Computed values

ordered Mg0.25Hg0.5Zn0.25Te (I-42m, no. 121), temperature: 600, bands: hse06, carriers: holes, doping: 19
functional: AMSET without the carriers' screening of phonons (r2SCAN's bands fitted to HSE06's, with spin-orbit coupling)
thermoelectric power from AMSET for 10¹⁹ holes/cm³ at 600 K: 368 μV K⁻¹
maximum p-type power factor at 600 K from AMSET: 10.3 μW/(cm K²)
(S²σ)_max for hole doping along the highest-PF axis (AMSET, T = 600 K): 10.8 μW/(cm K²)
p-type power factor anisotropy at 600 K (AMSET, best-axis peak over worst-axis value at the same doping): 1.2
peak p-type ZT at 600 K with an assumed lattice thermal conductivity: 0.43

Cu2ZnGaSi2P3S3 (P2, no. 3)
functional: TASK
theoretical difference between the minimum direct gap and the fundamental gap with the TASK functional: 0.02 eV